r²SCAN and r²SCAN+rVV10 run on AgMg2InSe4 [I-42m] finished: wavenumber of the highest-lying longitudinal polar phonon = 317 cm⁻¹
r²SCAN+U and HSE06 run on TiV3O8 [Cc] finished: wavenumber of the highest-lying longitudinal polar phonon = 984 cm⁻¹
r²SCAN and r²SCAN+rVV10 run on SnBrCl [Pnma] finished: wavenumber of the highest-lying longitudinal polar phonon = 248 cm⁻¹
r²SCAN and HSE06 run on Dy3NiGaS7 [P63] finished: wavenumber of the highest-lying longitudinal polar phonon = 406 cm⁻¹